Computed values

crystal & space group & case & method & near-Fermi-level density of states (DOS, window half-width ≈ 0.4 eV) [states/eV per atom] \\
\hline
Cu4Ca3 & R-3, no. 148 & neutral N interstitial, 28-atom cell & rev-vdW-DF2 & 0.458 \\